Simulation summary

SrCa5Pt3Li3 (Cm), at 1 GPa by DFT (r2SCAN) (remark: doubtful: the average over energy may be far from the value at the Fermi level itself, and can even change the other way) => mean density of states in a window of roughly ±0.4 eV centred on E_F 0.518 states/eV per atom
CaMgO6Sn2 (Pmn21) by rigid-ion Morse (force field) => min. optical phonon freq. at Γ (imag. as negative) 50.19 cm⁻¹
AlBi2O6Ru (R-3m), on the lattice of Bi2RuFeO6 by PBEsol+U => total magnetic moment per atom 0.1 Bohr magnetons per atom
CdCu2Se4Si (I-42m) by vdW-DF2 => formation energy from the elements -0.4 eV/atom
Au4PdY (R3m) by DFT (r2SCAN) => formation energy from the elements -0.6 eV/atom
GeIrTa (P-42m) by DFT (r2SCAN) => mean density of states in a window of roughly ±0.4 eV centred on E_F 0.166 states/eV per atom, arithmetic mean of the Voigt and Reuss shear moduli 78.32 GPa, Hill-averaged Young's modulus 207.7 GPa, stiffness matrix element C11 293.9 GPa, stiffness matrix element C12 157.6 GPa, stiffness matrix element C13 151.4 GPa
Co3RuAl2 (Cm) by DFT-PBEsol => crystallographic density D_x 7.836 g/cm³, mean distance to the closest neighbouring atom 2.446 Å, cell parameter a 10.58 Å, b-axis length 2.648 Å, lattice parameter c 5.131 Å, conventional unit cell angle β 101.9 deg
STe7V2W2 (P3m1), -2% biaxial strain in the (0001) plane by r²SCAN+rVV10 => total magnetic moment per atom 0.2 Bohr magnetons per atom
GaHgVZn (I4/mmm) by vdW-DF-cx => mean density of states in a window of roughly ±0.4 eV centred on E_F 0.591 states/eV per atom
CuO (R3m), +2.4% biaxial strain in the (0001) plane, other dimensions held by SevenNet-0 (machine-learned potential) => strain energy E_s 10.73 meV atom⁻¹, half-trace of the in-plane stress tensor (compression negative) 5.938 GPa
CaPd5AlGa (Fmm2) by OFR2 => calculated energy band gap 0.0 eV
delafossite CuGaO2 (R-3m), +1.12% shear strain between [1-100] and [0001] by DFT (r2SCAN) => strain energy E_s 0.138 meV atom⁻¹, τ_shear 0.346 GPa
Ga2Ge2NY2 (I4/mmm), at 2.5 GPa by r²SCAN-L => mean density of states in a window of roughly ±0.2 eV centred on E_F 0.344 states/eV per atom
Ir2MgSc4 (R-3m) by rMS-RPBEl => mean density of states in a window of roughly ±0.2 eV centred on E_F 0.871 states/eV per atom
Al4CoNi2Ta (P4/mmm) by hybrid DFT (HSE06) => calculated energy band gap 0.0 eV
Ba2CoNbO6 (Fm-3m) by DFT-PBEsol => formation energy from the elements -2.6 eV/atom
CoGe3Lu (I4mm) by SevenNet-l3i5 (machine-learned potential) => stiffness matrix element C44 8.49 GPa, ν_H 0.435, longitudinal wave speed c_L in a polycrystal 3.747 km s⁻¹, shear sound speed (polycrystalline) 1.266 km s⁻¹, Θ_D (elastic) 164.4 K
HgS2TeZn2 (I-4m2) by DFT-PBEsol => hole effective mass (harmonic mean over directions) 0.130 m₀
Mo2V3 (R-3m), +3% uniaxial strain along [11-20] by PET-OMat-S (machine-learned potential) => mean atomic volume 14 Å³/atom
Ca4GeS3Te2 (C2), -0.8% uniaxial strain along [100] by DFT (r2SCAN) => calculated direct band gap 2.226 eV
GaMgNiO4 (Imma) by PBEsol+DMFT => largest long-lived d-shell local moment in the paramagnetic state 0.957 μB, largest instantaneous d-shell moment m_inst 1.368 μB, m*/m_band 3.959
La3Fe2O7 (I4/mmm) by DFT (r2SCAN) => calculated energy band gap 0.0 eV
CsFeMnO6 (P-31c) by DFT-PBEsol (remark: not the ground state) => mean density of states in a window of roughly ±0.4 eV centred on E_F 0.396 states/eV per atom, spin polarization ratio near the Fermi energy 29.93 %, max. atomic spin moment m_s 1.866 μB, energy relative to the ordered P-31m structure -1.111 meV atom⁻¹
Fe2Si (P-62m) by DFT-PBEsol => R(589 nm) 58.03 %, index of refraction n for 589 nm light 2.935, index of refraction n for 193 nm light 2.079